DFT results

hexagonal CuMgP (space group P-62m); DFT (PBEsol); minimum optical phonon frequency ω_min at the Γ point (imaginary modes negative): 91.08 cm-1
rhombohedral Ir3PtRh3 (space group R-3); DFT (PBEsol); minimum optical phonon frequency ω_min at the Γ point (imaginary modes negative): 116.3 cm-1
TlNiGaF6 (space group P312); PET-OMat-S (machine-learned potential); minimum optical phonon frequency ω_min at the Γ point (imaginary modes negative): 50.07 cm-1
tetragonal Nb2Ru (space group I4/mmm); MACE-MPA-0 (machine-learned potential); minimum optical phonon frequency ω_min at the Γ point (imaginary modes negative): 144.9 cm-1
Ta5Fe (space group P4/mmm); DFT (PBEsol); minimum optical phonon frequency ω_min at the Γ point (imaginary modes negative): 63.76 cm-1
orthorhombic Ir5Rh4 (space group Immm); MACE-MPA-0 (machine-learned potential); minimum optical phonon frequency ω_min at the Γ point (imaginary modes negative): 97.64 cm-1
AgAl6 (space group R-3m); EAM (force field); minimum optical phonon frequency ω_min at the Γ point (imaginary modes negative): 44.76 cm-1
monoclinic La6S2SeTe3 (space group C2/m); DFT (PBEsol); minimum optical phonon frequency ω_min at the Γ point (imaginary modes negative): 64.48 cm-1